| Formula | Symmetry | Case | experimental value | Theory | Remark | Hole mass (harmonic mean over directions) [m_e] |
|---|---|---|---|---|---|---|
| LiPO2 | P21/m | - | - | r2SCAN+D3(BJ) | - | 1.574 |
| trigonal SnSeO | P31 | +1% biaxial strain in the (0001) plane, other dimensions held | - | LDA | - | 1.311 |
| rhombohedral B5PAs3Sb | R3m | +1% biaxial strain in the (10-10) plane | - | PBEsol | doubtful: the gap is so narrow that the bands may be inverted | 0.294 |
| rhombohedral MnCa2I6 | R-3 | - | - | r2SCAN+rVV10 | doubtful | 2.793 |
| monoclinic gallium sesquisulfide | Cm | - | - | GLLB-SC | doubtful | 1.193 |
| triclinic C2H6N10O2 | P-1 | - | - | r2SCAN+D3(BJ) | doubtful | 4.894 |
| NaNbS2 | P-6m2 | -3% biaxial strain in the (0001) plane | - | LDA+SOC | - | 0.561 |
| n-butane (C4H10) | - | at 4 GPa | - | PBEsol | doubtful | 7.670 |
| tetragonal germanium diselenide | I-42d | at 4 GPa | - | mBJ | - | 0.451 |
| monoclinic PO2 | P21/c | - | - | LDA | - | 1.762 |
| orthorhombic silver(I) telluride | Cmcm | - | Ag2Te (β, Fm-3m): hole mass 1.5 m_e | OFR2 | doubtful: the gap is so narrow that the bands may be inverted | 0.251 |
| monoclinic MnHgF6 | C2/m | - | - | r2SCAN+rVV10 | doubtful | 3.695 |
| C7H6Cl4N2O2 | Cc | at 8 GPa | - | LDA | - | 4.877 |
| orthorhombic sulphur dioxide | Aea2 | at 0.5 GPa | - | LDA | - | 1.415 |
| tetragonal ReLaNa2N4 | I-4 | - | - | PBEsol | - | 2.248 |
| trigonal PbCd2S3 | P-3m1 | - | - | SCAN | - | 0.536 |